DFT results

With DFT (PBE), we obtain for CuGaO2 in P3m1 a density of states within about 0.2 eV of the Fermi level of 0.413 states/eV per atom, a mean Fermi velocity of 1.434 10⁵ m/s, a spin polarisation near the Fermi level of -26.55 % and a largest spin moment on one atom of 0.143 μB. With rev-vdW-DF2, we obtain for platinum (Pt) (-0.5% biaxial strain in the (001) plane) a density of states within about 0.2 eV of the Fermi level of 1.836 states/eV per atom, a mean Fermi velocity of 4.161 10⁵ m/s, an energy relative to the unstrained cell of 0.447 meV/atom and a mean in-plane stress, positive in tension of -1.178 GPa. With DFT-LDA, we obtain for ScTaPd6 in P4/mmm (+4.5% uniaxial strain along [001]) (remark: doubtful) a density of states within about 0.2 eV of the Fermi level of 0.227 states/eV per atom. With DFT (PBEsol), we obtain for dizirconium silicide (Zr2Si) in No. 140 (+1.5% biaxial strain in the (001) plane) a density of states within about 0.2 eV of the Fermi level of 0.498 states/eV per atom, an energy relative to the unstrained cell of 6.782 meV/atom and a mean in-plane stress, positive in tension of 3.799 GPa.